Computed values

| crystal | case | theory | remark | result |
|---|---|---|---|---|
| amorphous In-Ga-Zn-O (In:Ga:Zn = 2:1:2) | Zn atom (bonded to 4 O; 3.62 Å from the defect) at an O vacancy (charge 0; the missing O was bonded to 1 In and 3 Zn; nearest metals Zn at 1.5 Å, Zn at 1.6 Å, In at 2.0 Å, Zn at 3.1 Å and Ga at 3.6 Å) | r2SCAN | not checked against measurements; a learned potential made the glass; with the core hole its sign may differ | initial-state contribution to the Zn 1s binding energy shift from the average over Zn atoms in the defect-free film -0.14 eV; initial-state Zn 1s core-level binding energy shift relative to the same atom in the defect-free structure -0.04 eV |
| solution-phase reaction NH2OH + Si(OH)(OSiH3)3 → Si(OH)(ONH2)(OSiH3)2 + SiH3(OH) (solvent: water) | solutes in molecular (undissociated) form, 1 M in pure water, implicit solvation only | DLPNO-CCSD(T)/CBS//B3LYP-D4 plus ωB97M-V/SMD solvation | checked against only a few measurements | Gibbs free energy of reaction at 25 °C 17.6 kJ mol⁻¹ |